DFT results

compound, system, method, remark, shortest pseudocubic lattice parameter [Å], intermediate axis length of the pseudocubic unit cell [Å], longest pseudocubic lattice constant [Å]
Ga-substituted m-phase Hf₀.₅Zr₀.₅O₂ (P21/c) with a Ga cation fraction of 6.25% and a compensating O-vacancy fraction of 1.56%, "on a (001) polar-phase template at -2% epitaxial strain, in its own energetically favored orientation, one Hf₁₅Zr₁₅Ga₂O₆₃ quasirandom configuration", r2SCAN+rVV10, not checked against measurements, 4.926, 5.139, 5.345